DFT results

We ran DFT (PBEsol) on wolframite-type ScTaO4(001) surface in P2/c, monoclinic (7.7 Å thick) and found that its CBM depth below vacuum is 3.54 eV.
When cubic BaF2(111) surface (14.4 Å thick) is calculated with DFT (PBEsol), the CBM depth below vacuum is 1.13 eV.